Computed values

1. unsupported (112) nanosheet comprising 7 cationic layers of t-Hf₀.₅Zr₀.₅O₂ (P42/nmc), indices in the a, b, c = 3.6, 3.6, 5.2 Å setting, Hf/Zr alternating plane by plane, adsorbate-free: r2SCAN+rVV10 (remark: not checked against measurements; the film left that phase as it relaxed, and what it became depends on the search) excess stress per face along the cell's 5.06 Å edge (positive if tensile) -3.70 N/m, excess stress per face perpendicular to the cell's 5.06 Å edge (positive if tensile) 2.97 N/m, magnitude of the shear excess stress per face along the cell's 5.06 Å edge 0.03 N/m
2. vacuum-separated ZrO₂ (101) slab containing 8 cation planes and constructed from the non-centrosymmetric orthorhombic structure (space group Pca2_1), polar axis c, with 1 × (O²⁻ added on the positive face and O²⁻ taken off on the negative face) per 37 Å² cell: r2SCAN+rVV10 (remark: not checked against measurements; includes the effect of the field from its faces' net charge) excess stress per face along the cell's 5.06 Å edge (positive if tensile) -0.47 N/m, excess stress per face perpendicular to the cell's 5.06 Å edge (positive if tensile) 7.05 N/m, magnitude of the shear excess stress per face along the cell's 5.06 Å edge 0.74 N/m